Simulation summary

mTASK gives a two-dimensional crystal of SnGeBi$_4$Se$_8$ (+2% equibiaxial in-plane strain) (remark: doubtful) a CBM depth below vacuum of 5.63 eV.